First-principles data

compound & system & method & remark & result \\
\hline
an antiparallel bilayer of GaSe-type InS on ZrSe2 in AbC CbbC stacking & sites lettered from the bottom, anions in capitals, strained to a common lattice & rev-vdW-DF2 & not checked against measurements; sensitive to the choice of valence shells & energy relative to AbC AccA stacking 79.25 meV per unit cell; distance from the top atomic plane of the lower layer to the bottom atomic plane of the upper layer 3.603 Å \\
bilayer of GaSe-type GaInS2 (S-In-Ga-S from the bottom) on HfSe2 with its upper layer shifted 5/12 of the cell's long diagonal from AbC CbbC stacking & letters from the bottom, anions uppercase, strained to a common lattice, AbC AccA reached at 1/3 & r2SCAN+rVV10 & not checked against measurements & energy relative to AbC AccA stacking 9.62 meV per unit cell; distance from the top atomic plane of the lower layer to the bottom atomic plane of the upper layer 3.169 Å; electrostatic potential jump from the vacuum below to the vacuum above 373.8 mV \\
bilayer of GaSe-type Ga2SSe (Se-Ga-Ga-S from the bottom) on ZrS2 with its upper layer shifted 5/12 of the cell's long diagonal from AbC CbbC stacking & letters from the bottom, anions uppercase, strained to a common lattice, AbC AccA reached at 1/3 & r2SCAN+rVV10 & not checked against measurements & energy relative to AbC AccA stacking 9.12 meV per unit cell; distance from the top atomic plane of the lower layer to the bottom atomic plane of the upper layer 3.206 Å; electrostatic potential jump from the vacuum below to the vacuum above -137.7 mV \\
bilayer of GaSe-type GaInS2 (S-In-Ga-S from the bottom) on SnS2 in AbC BaaB stacking & stacking listed bottom to top, anions in uppercase, layers strained to a common in-plane lattice constant & optB86b-vdW & not checked against measurements & energy relative to AbC AccA stacking 7.24 meV per unit cell; distance from the top atomic plane of the lower layer to the bottom atomic plane of the upper layer 3.012 Å; electrostatic potential jump from the vacuum below to the vacuum above 375.2 mV; interlayer shear mode frequency in the rigid-layer approximation 15.9 cm⁻¹; interlayer breathing mode frequency in the rigid-layer approximation 29.7 cm⁻¹ \\